First-principles data

| compound | system | functional | highest integrated spin density on one carbonyl ligand (Hirshfeld partitioning) | Hirshfeld spin population on the dimethyl sulfide ligand |
|---|---|---|---|---|
| gaseous Ru(CO)4(SMe2)⁺ | doublet, cation of: tetracarbonyl(dimethyl sulfide)ruthenium | ωB97X-D3(BJ) | 0.09 | 0.05 |